Computed values

WMoSSe3 (P21/m), sheet, 1 layer | r²SCAN+D3(BJ)-ATM | cleavage energy: 0.3 J/m²
Pd5SnTe2 (I4/mmm), sheet, 2 layers | r²SCAN+D3(BJ)-ATM+SOC | cleavage energy: 0.5 J/m²
TaGaOCl₄ (C2, no. 5), two-dimensional structure, 3 layers | r²SCAN+rVV10 | cleavage energy: 0.2 J/m²
VSiTe (P4/nmm, no. 129), two-dimensional structure, 3 layers | rVV10 (remark: doubtful) | cleavage energy: 0.5 J/m²
InGaSeTe (P3m1, no. 156), two-dimensional structure, 2 layers | HSE06+D3 | cleavage energy: 0.2 J/m²
ZrSnTe₄ (P2/m, no. 10), two-dimensional structure, 2 layers | r²SCAN+D3(BJ)-ATM | cleavage energy: 0.3 J/m²
Ca₂CdI₆ (C2/m, no. 12), two-dimensional structure, 3 layers | PET-MAD-S 1.6+D3(BJ) (machine-learned potential) | cleavage energy: 0.2 J/m²
CrTe₂I (C2/m, no. 12), two-dimensional structure, 1 layer | r²SCAN+D3(BJ) | cleavage energy: 0.3 J/m²
MnTa₂F₁₂ (P1̄, no. 2), two-dimensional structure, 1 layer | rVV10 | cleavage energy: 0.3 J/m²
β-cuprous iodide (P3̄m1, no. 164), two-dimensional structure, 2 layers | HSE06+D3 | cleavage energy: 0.2 J/m²
KSnFI₂ (P2₁/m, no. 11), two-dimensional structure, 2 layers | SevenNet-0+D3(BJ) (machine-learned potential) | cleavage energy: 0.3 J/m²
MgPSe₃ (R3̄, no. 148), two-dimensional structure, 3 layers | PET-OMat-S+D3(BJ) (machine-learned potential) | cleavage energy: 0.3 J/m²
Nb₂CSe₂ (R3̄m, no. 166), two-dimensional structure, 3 layers | rVV10 (remark: doubtful) | cleavage energy: 0.5 J/m²
ZrSn₄S₁₀ (C2/m, no. 12), two-dimensional structure, 1 layer | r²SCAN+D3(BJ)-ATM | cleavage energy: 0.2 J/m²
Hf₄ZrS₈Te₂ (C2/m, no. 12), two-dimensional structure, 2 layers | HSE06+D3 | cleavage energy: 0.2 J/m²
Hf2TaS3Te3 (Cm), sheet, 1 layer | r²SCAN+D3(BJ) | cleavage energy: 0.3 J/m²